Compound  Theory  Remark  Thermochemical threshold energy at 0 K [eV]
the gas-phase dissociative electron attachment e⁻ + LaH(OMe)2 → LaH(OMe)⁻ + OCH3  CCSD(T)//ωB97X-D3(BJ)  not checked against measurements  3.98
gas-phase ion-pair formation e⁻ + PHMe → PMe⁺ + H⁻ + e⁻  B2GP-PLYP-D3(BJ)//ωB97X-D3(BJ)  not checked against measurements  11.43
gas-phase dissociative ionization e⁻ + Si(tBu)Cl3 → SiCl3⁺ + tBu + 2 e⁻  r2SCAN-D4//ωB97X-D3(BJ)  not checked against measurements  11.21
gas-phase ion-pair formation e⁻ + Ga(MeCp) → Ga⁺ + MeCp⁻ + e⁻  PBE0-D3(BJ)//ωB97X-D3(BJ)  not checked against measurements  7.97
dissociative attachment process e + SiH$_{2}$F → H⁻ + SiHF in the gas phase  ωB97M-V//ωB97X-D3(BJ)  not checked against measurements  1.55
the gas-phase dissociative electron attachment e⁻ + SiMe(OEt) → SiMe⁻ + OEt  r2SCAN-D4//ωB97X-D3(BJ)  not checked against measurements; a structure keeps a stray imaginary mode  3.44
electron-impact fragmentation of YOF gas into the cation YF⁺ and the atomic anion O⁻  PBE0-D3(BJ)//ωB97X-D3(BJ)  not checked against measurements  11.33
H atom elimination upon electron attachment to isolated BH(AsH$_{3}$) yielding B(AsH$_{3}$)⁻ as fragments held weakly together  PBE0-D3(BJ)//ωB97X-D3(BJ)  not checked against measurements; a ground state's spin is unsure; a species has a lower, rearranged form; the neutral has a lower form  2.77